* Si(001) with a VSi₂ overlayer, with segregated In: r2SCAN meta-GGA interfacial energy γ 1.74 J/m^2
* Cd₀.₁₂₅Mg₀.₈₇₅S/Hg₀.₁₂₅Cd₀.₆₈₇₅Mg₀.₁₈₇₅S heterojunction, (001) orientation, at the in-plane lattice constant of InP: HSE06+SOC conduction band offset of Hg₀.₁₂₅Cd₀.₆₈₇₅Mg₀.₁₈₇₅S with respect to Cd₀.₁₂₅Mg₀.₈₇₅S -1.168 eV, valence band offset of Cd₀.₁₂₅Mg₀.₈₇₅S with respect to Hg₀.₁₂₅Cd₀.₆₈₇₅Mg₀.₁₈₇₅S -0.520 eV, calculated energy gap of Cd₀.₁₂₅Mg₀.₈₇₅S 3.832 eV, calculated energy gap of Hg₀.₁₂₅Cd₀.₆₈₇₅Mg₀.₁₈₇₅S 2.145 eV
* tetragonal Mo₂B(211) on top of cubic BaZrO₃(100): r2SCAN+rVV10 (remark: this method failed a lab check: work of separation) work of separation 1.87 J/m^2
* cubic GaAs(110) with a tetragonal CuGaSe₂(110) overlayer: r2SCAN+rVV10 with HSE06 band edges (remark: this method missed its lab check) conduction band offset of CuGaSe₂ with respect to GaAs -0.25 eV
* In₀.₉₃₇₅Al₀.₀₆₂₅As/AlP₀.₁₂₅Sb₀.₈₇₅ heterojunction, (001) orientation, at the in-plane lattice constant of GaSb: HSE06+SOC conduction band offset of AlP₀.₁₂₅Sb₀.₈₇₅ with respect to In₀.₉₃₇₅Al₀.₀₆₂₅As 1.187 eV, valence band offset of In₀.₉₃₇₅Al₀.₀₆₂₅As with respect to AlP₀.₁₂₅Sb₀.₈₇₅ -0.156 eV, calculated energy gap of In₀.₉₃₇₅Al₀.₀₆₂₅As 0.359 eV, calculated energy gap of AlP₀.₁₂₅Sb₀.₈₇₅ 1.390 eV
* In₀.₁₈₇₅Ga₀.₈₁₂₅As/In₀.₁₈₇₅Ga₀.₈₁₂₅As₀.₈₇₅Sb₀.₁₂₅ heterojunction, (001) orientation, at the in-plane lattice constant of In₀.₁₈₇₅Ga₀.₈₁₂₅As: HSE06+SOC conduction band offset of In₀.₁₈₇₅Ga₀.₈₁₂₅As₀.₈₇₅Sb₀.₁₂₅ with respect to In₀.₁₈₇₅Ga₀.₈₁₂₅As 0.024 eV, valence band offset of In₀.₁₈₇₅Ga₀.₈₁₂₅As with respect to In₀.₁₈₇₅Ga₀.₈₁₂₅As₀.₈₇₅Sb₀.₁₂₅ -0.194 eV, calculated energy gap of In₀.₁₈₇₅Ga₀.₈₁₂₅As 0.981 eV, calculated energy gap of In₀.₁₈₇₅Ga₀.₈₁₂₅As₀.₈₇₅Sb₀.₁₂₅ 0.810 eV
* boron replacing silicon at the interface between TiSi(010) and Si(110), 1.59×10¹⁴ cm⁻²: r2SCAN meta-GGA (remark: an idealized interface; this method failed its lab check) Schottky barrier height change for electrons relative to the clean interface 0.03 eV
* VSn2 on AlN(0001): r2SCAN with HSE06 band edges (remark: this method failed its lab check) Φ_Bn 0.91 eV, Φ_Bp 4.70 eV
* cubic BaF₂(111) on top of single-layer WSe₂: r2SCAN+rVV10 (remark: this method missed its lab check) out-of-plane static dielectric constant of the film 7.40
* CuAu(101)/LiCl(110) interface: r2SCAN+rVV10 interface spacing 2.65 Å
* Al₀.₆₈₇₅Ga₀.₃₁₂₅Sb/AlSb heterojunction, (001) orientation, at the in-plane lattice constant of InAs: HSE06+SOC conduction band offset of AlSb with respect to Al₀.₆₈₇₅Ga₀.₃₁₂₅Sb -0.025 eV, valence band offset of Al₀.₆₈₇₅Ga₀.₃₁₂₅Sb with respect to AlSb 0.146 eV, calculated energy gap of Al₀.₆₈₇₅Ga₀.₃₁₂₅Sb 1.298 eV, calculated energy gap of AlSb 1.419 eV
* In0.375Al0.0625Ga0.5625As/In0.9375Al0.0625As on InAs0.3125P0.6875(001): HSE06+SOC conduction band offset of In₀.₉₃₇₅Al₀.₀₆₂₅As with respect to In₀.₃₇₅Al₀.₀₆₂₅Ga₀.₅₆₂₅As -0.143 eV, valence band offset of In₀.₃₇₅Al₀.₀₆₂₅Ga₀.₅₆₂₅As with respect to In₀.₉₃₇₅Al₀.₀₆₂₅As 0.018 eV, calculated energy gap of In₀.₃₇₅Al₀.₀₆₂₅Ga₀.₅₆₂₅As 0.581 eV, calculated energy gap of In₀.₉₃₇₅Al₀.₀₆₂₅As 0.456 eV
* a-Ga₀.₇Zr₀.₃O₁.₄₁N₀.₁₆/GaN: r2SCAN with hybrid band edges (remark: a learned potential made the glass; this method failed a lab check: barrier for electrons) conduction band offset of Ga₀.₇Zr₀.₃O₁.₄₁N₀.₁₆ with respect to GaN 0.926 eV
* I41/amd ZrSiO4(110) on P4/nmm PrOBr(001): r2SCAN+rVV10 work of separation 0.19 J/m^2, shortest interfacial contact distance 3.14 Å, interface dipole potential 0.05 eV
* single-layer phosphorene/Au(110): r2SCAN+rVV10 unrelaxed interfacial cleavage energy 1.160 J/m^2, interface distance d 2.397 Å, work function Φ of the contact 5.055 eV, E_vac(with sheet) − E_vac(without sheet) -0.477 eV
* orthorhombic IrGe(101) on top of hexagonal BeO(101̄0): r2SCAN+rVV10 (remark: this method failed a lab check: work of separation) work of separation 0.66 J/m^2